crystal	system	method	remark	Gibbs energy rise at 25 °C (between the two points that set ωB97M-V's barrier) [kJ/mol]
F⁻-induced Si–Si bond scission in the silicon model cluster Si(SiH₃)F₂–SiH₃ in water	6 further explicit waters, etchant at 1 mol/L, associative path	B3LYP-D4/C-PCM	this method missed its lab check	82.6
F⁻-induced Si–O bond scission in Si(CH₃)₂(OH)–OSi(OH)₃ (low-k SiCOH cluster model) in aqueous solution	3 further explicit waters, etchant at 1 mol/L, associative path	B3LYP-D4/C-PCM	this method missed its lab check	84.0
the aqueous cleavage of the Ge-Si bond of GeH2(OH)-SiH3 (a cluster model of SiGe) by acid hydrolysis with H3O⁺	3 further explicit waters, etchant at 1 mol/L, direct path with no adduct	B3LYP-D4/C-PCM	this method missed its lab check; probably too high, as the hydronium must stay beside the bond; ωB97M-V's barriers for Ge and SiGe are far above those from measured etch rates	206.1
Si–N bond rupture upon H₃PO₄ attack on the silicon nitride model compound SiF₃-N(SiH₃)₂ in aqueous media	2 further explicit waters, etchant at 1 mol/L, associative path	B3LYP-D4/C-PCM	this method missed its lab check; ωB97M-V's Si-N barriers are far below those from measured etch rates	41.5
Si(CH₃)(OH)₂–CH₃ + H₃O⁺(aq) (Si–C acid hydrolysis, low-k OSG cluster model)	3 further explicit waters, etchant at 1 mol/L, dissociative path	B3LYP-D4/C-PCM	this method missed its lab check; probably too high, as the hydronium must stay beside the bond	157.9
the aqueous cleavage of the Si-Si bond of Si(SiH3)(OH)2-SiH3 (a cluster model of silicon) by F⁻	no further explicit waters, etchant at 1 mol/L, associative path	B3LYP-D4/C-PCM	this method missed its lab check; with so few waters the barrier may be far off	32.1
cleavage of the Si–N bond by HF in water for the SiF₃-NHSi(CH₃)₃ cluster model of SiCN	3 further explicit waters, etchant at 1 mol/L, associative path	B3LYP-D4/C-PCM	this method missed its lab check; ωB97M-V's Si-N barriers are far below those from measured etch rates	65.3
Si–N bond cleavage in the silicon nitride cluster model Si(OH)₃-NHSi(OH)₃ by F⁻ with NH₄⁺ in aqueous solution	3 further explicit waters, etchant at 1 mol/L, its parts already together, associative path	B3LYP-D4/C-PCM	this method missed its lab check; ωB97M-V's Si-N barriers are far below those from measured etch rates	53.3
F⁻-induced Si–C bond scission in Si(OH)₃–CH₃ (low-k SiCOH cluster model) in aqueous solution	4 further explicit waters, etchant at 1 mol/L, associative path	B3LYP-D4/C-PCM	this method missed its lab check	185.3
rupture of the Si–N bond of Si(NH₂)(OH)₂-NHSiH₃ (a molecular model of silicon nitride) by the HF₂⁻ anion together with the NH₄⁺ cation in water	3 further explicit waters, etchant at 1 mol/L, its parts already together, associative path	B3LYP-D4/C-PCM	this method missed its lab check; probably overstates the barrier, as another protonated group would leave first; ωB97M-V's Si-N barriers are far below those from measured etch rates	50.7
aqueous cleavage of the Si-Si bond of SiH(OSiH3)(SiH3)-SiH3 (a cluster model of silicon's native oxide) by F⁻ with NH4⁺	3 further explicit waters, etchant at 1 mol/L, its parts already together, associative path	B3LYP-D4/C-PCM	this method missed its lab check	91.6
aqueous-phase reaction of OH⁻ with Si(OH)₃-Si(SiH₃)₃ (Si cluster model) that breaks the Si-Si bond	3 further explicit waters, etchant at 1 mol/L, associative path	B3LYP-D4/C-PCM	this method missed its lab check	66.8
the aqueous cleavage of the Ge-Si bond of Ge(OH)3-SiH3 (a cluster model of SiGe) by water (helped by NH3)	3 further explicit waters, etchant at 1 mol/L, associative path	B3LYP-D4/C-PCM	this method missed its lab check; ωB97M-V's barriers for Ge and SiGe are far above those from measured etch rates	135.5
rupture of the Si–N linkage upon OH⁻ attack on Si(OH)₃–NHSiH₃ (a molecular model of silicon nitride) in aqueous media	6 further explicit waters, etchant at 1 mol/L, associative path	B3LYP-D4/C-PCM	this method missed its lab check; ωB97M-V's Si-N barriers are far below those from measured etch rates	77.5
the aqueous cleavage of the Si-N bond of SiF3-N(CH3)SiH3 (a cluster model of SiCN) by F⁻	3 further explicit waters, etchant at 1 mol/L, associative path	B3LYP-D4/C-PCM	this method missed its lab check; ωB97M-V's Si-N barriers are far below those from measured etch rates	39.4
aqueous cleavage of the Si-O bond of Si(CH=CH2)(CH3)2-OSiH3 (a cluster model of a silylated oxide or low-k film) by water (helped by H3PO4)	3 further explicit waters, etchant at 1 mol/L, associative path	B3LYP-D4/C-PCM	this method missed its lab check	104.3
rupture of the Si–N linkage upon NH₂O⁻ attack on Si(NH₂)₂F–NHSiH₃ (a molecular model of silicon nitride) in aqueous media	3 further explicit waters, etchant at 1 mol/L, associative path	B3LYP-D4/C-PCM	this method missed its lab check; ωB97M-V's Si-N barriers are far below those from measured etch rates	48.5
cleavage of the Al–N bond by HBr in water for the Al(OH)₂(H₂O)-NHAl(OH)₂(H₂O) cluster model of AlN	3 further explicit waters, etchant at 1 mol/L, its parts already together, a path on which the metal first binds the new group	B3LYP-D4/C-PCM	this method missed its lab check; the metal has fewer neighbors than in many solids, so may react far more easily than its film; the metal may hold too few waters; ωB97M-V's barriers on metals are below measured ones; forms with a further bridge, which can be much lower, were left out	75.8
etch reaction of Ge(OH)₃-GeH₃ with NH₄⁺/HF₂⁻ (germanium cluster model, Ge-Ge bond breaking, aqueous)	3 further explicit waters, etchant at 1 mol/L, its parts already together, associative path	B3LYP-D4/C-PCM	this method missed its lab check; ωB97M-V's barriers for Ge and SiGe are far above those from measured etch rates	152.3
aqueous oxidation of the Si-H bond of Si(OSiH3)(SiH3)2-H (a cluster model of silicon's native oxide) by peracetic acid with HF	3 further explicit waters, etchant at 1 mol/L, its parts already together, multistep oxidation	B3LYP-D4/C-PCM	this method missed its lab check	97.7
the aqueous cleavage of the Si-Si bond of SiH(SiH3)2-SiH3 (a cluster model of silicon) by OH⁻	no further explicit waters, etchant at 1 mol/L, associative path	B3LYP-D4/C-PCM	this method missed its lab check; with so few waters the barrier may be far off	34.3
cleavage of the Y–O bond by aqueous HF₂⁻ in the Y(OH)₂(H₂O)-OY(OH)₂(H₂O) cluster model of Y₂O₃	3 further explicit waters, etchant at 1 mol/L, a path on which the metal first binds the new group	B3LYP-D4/C-PCM	this method missed its lab check; the metal has fewer neighbors than in many solids, so may react far more easily than its film; the metal may hold too few waters; ωB97M-V's barriers on metals are below measured ones; forms with a further bridge, which can be much lower, were left out	38.4
the aqueous cleavage of the Ge-Ge bond of GeH2(GeH3)-GeH3 (a cluster model of germanium) by HF	no further explicit waters, etchant at 1 mol/L, direct path with no adduct	B3LYP-D4/C-PCM	this method missed its lab check; ωB97M-V's barriers for Ge and SiGe are far above those from measured etch rates	181.7
reaction of Al(OH)F(H₂O)–NHAl(OH)₂(H₂O) (model compound for AlN) with HF and the H₃O⁺ ion that cleaves the Al–N linkage in water	3 further explicit waters, etchant at 1 mol/L, its parts already together, a path on which the metal first binds the new group	B3LYP-D4/C-PCM	this method missed its lab check; the metal has fewer neighbors than in many solids, so may react far more easily than its film; the metal may hold too few waters; ωB97M-V's barriers on metals are below measured ones; forms with a further bridge, which can be much lower, were left out	69.6
aqueous cleavage of the Si-O bond of SiH(SiH3)2-OH (a cluster model of silicon) by water (helped by H3PO4)	3 further explicit waters, etchant at 1 mol/L, associative path	B3LYP-D4/C-PCM	this method missed its lab check	59.1
the aqueous cleavage of the Si-N bond of Si(NHSiH3)2(NH2)-NHSiH3 (a cluster model of silicon nitride) by HO2⁻ (keeping its O-O bond)	3 further explicit waters, etchant at 1 mol/L, associative path	B3LYP-D4/C-PCM	this method missed its lab check; ωB97M-V's Si-N barriers are far below those from measured etch rates	67.8
the aqueous cleavage of the Si-N bond of Si(SiH3)2(NH2)-NHSiH3 (a cluster model of silicon-rich nitride) by OH⁻	3 further explicit waters, etchant at 1 mol/L, associative path	B3LYP-D4/C-PCM	this method missed its lab check; ωB97M-V's Si-N barriers are far below those from measured etch rates	75.1
the aqueous cleavage of the W-O bond of WO2(OH)-OWO2OH (a cluster model of WO3) by HBr	3 further explicit waters, etchant at 1 mol/L, its parts already together, a path on which the metal first binds the new group	B3LYP-D4/C-PCM	this method missed its lab check; the metal has fewer neighbors than in many solids, so may react far more easily than its film; the metal may hold too few waters; ωB97M-V's barriers on metals are below measured ones; forms with a further bridge, which can be much lower, were left out	49.3
the aqueous cleavage of the Si-N bond of Si(SiH3)2(NH2)-NHSiH3 (a cluster model of silicon-rich nitride) by water (helped by H3PO4)	3 further explicit waters, etchant at 1 mol/L, associative path	B3LYP-D4/C-PCM	this method missed its lab check; probably overstates the barrier, as another protonated group would leave first; ωB97M-V's Si-N barriers are far below those from measured etch rates	50.9
Si-N hydrolysis at SiF₂-NH in the silicon nitride model ring SiF₂NH(SiH₂NH)₃ (aq)	3 further explicit waters, in pure water, associative path	B3LYP-D4/C-PCM	this method missed its lab check; ωB97M-V's Si-N barriers are far below those from measured etch rates	43.5
hydrolytic cleavage of the silicon–oxygen bond of the SiO₂ model compound Si(OSiH₃)(OH)F-OSiH₃ facilitated by aqueous NH₃	3 further explicit waters, etchant at 1 mol/L, associative path	B3LYP-D4/C-PCM	this method missed its lab check	50.5
cleavage of the Si–O bond by HF in water for the Si(OH)₂F-OSi(OH)₃ cluster model of SiO₂	no further explicit waters, etchant at 1 mol/L, associative path	B3LYP-D4/C-PCM	this method missed its lab check	105.7